With r²SCAN, we obtain for BaIn(BF4)F2 [P1] (remark: signs depend on the cell's orientation) a Pockels coefficient (r53) of 0.34 pm/V, a Pockels coefficient (r51) of 0.31 pm/V, a Pockels coefficient (r52) of 0.22 pm/V, a Pockels coefficient (r41) of 0.16 pm/V, a Pockels coefficient (r63) of 0.16 pm/V and a Pockels coefficient (r43) of -0.10 pm/V.

Calculations on Ge2 Mg1 Na4 Se6 [C2, no. 5] with r²SCAN (remark: signs depend on the cell's orientation) yield a Pockels coefficient (r22) of -1.53 pm/V, a Pockels coefficient (r32) of 0.50 pm/V, a Pockels coefficient (r52) of -0.41 pm/V, a Pockels coefficient (r61) of -0.30 pm/V, a Pockels coefficient (r41) of 0.24 pm/V and a Pockels coefficient (r43) of 0.19 pm/V.